rev-vdW-DF2 predicts that CCHCHCHCC adsorbed on Ir(100) has a nearest surface Ir distance from adsorbate C of 2.02 angstrom, a d<sub>max</sub>(C-C) within the adsorbate of 1.51 angstrom and an internal C-H bond length of the adsorbate of 1.10 angstrom.
r2SCAN+rVV10 predicts that an aniline adsorbate on the otherwise clean IrO<sub>2</sub>(110) surface (associative (non-dissociative) adsorption at 0.83 nm⁻²) (remark: the thin slab distorts) has a minimum C-Ir distance between adsorbate C and surface Ir of 2.36 angstrom, a minimum N-Ir distance between adsorbate N and surface Ir of 2.12 angstrom, a shortest N-H···O hydrogen bond length, from adsorbate H to acceptor O of 1.97 angstrom, a largest C-N bond length change upon adsorption of 0.047 angstrom, a largest N-H bond length change upon adsorption of 0.030 angstrom and a largest Δd(C-C) on adsorption of 0.024 angstrom.